DFT results

ringwoodite (dimagnesium silicate), Re on the Mg site, 1 in 8
functional: r2SCAN meta-GGA
calculated largest energy gap near the Fermi level: 2.461 eV
calculated HOMO-LUMO energy gap ΔEHL: 0.565 eV
observed: undoped Mg2SiO4 (forsterite, Pnma): band gap = 8.4 eV (single crystal)

ScGeSe3 in Cmc21, sheet, 2 layers
functional: r2SCAN+rVV10
density of electronic states g(E) within roughly 0.2 eV on either side of the Fermi level: 0.224 states/eV per atom

ordered GaTe0.125Se0.625S0.25 in Pm, no. 6, Ge on the Ga site (site 1 of 8), 1 in 32
functional: PBEsol+D3
remark: doubtful: it includes the strain energy of another functional's geometry
substitution energy: 1.6 eV

tristrontium diarsenide (1 0 0) in Immm, no. 71, 9.1 Å film
functional: r2SCAN meta-GGA
surface energy per unit area: 0.8 J m-2

chromium dinitride in P6_3/mmc, no. 194
functional: HISS
calculated largest energy gap near the Fermi level: 0.259 eV
calculated HOMO-LUMO energy gap ΔEHL: 0.259 eV

SmZn2Al2 in I4/mmm, no. 139
functional: HISS
remark: not the ground state
density of electronic states g(E) within roughly 0.4 eV on either side of the Fermi level: 0.341 states/eV per atom
spin polarization near the Fermi level: 13.49 %
largest single-site spin moment (m_max): 5.850 Bohr magnetons

ordered Mg0.25Zn0.75Se0.5Te0.25S0.25 in Cm, no. 8
functional: PBEsol+D3
direction-averaged hole mass mh (harmonic mean): 0.300 m_e
alloy formation enthalpy from the Cmm2 parent compounds MgZn3Se2Te2 and MgZn3Se2S2: 14.98 meV/atom

ordered Cd0.25Zn0.75S0.625Te0.375 in P3m1, no. 156, Cu on the Zn site (site 5 of 6), 1 in 18
functional: r2SCAN meta-GGA
substitution energy: 1.0 eV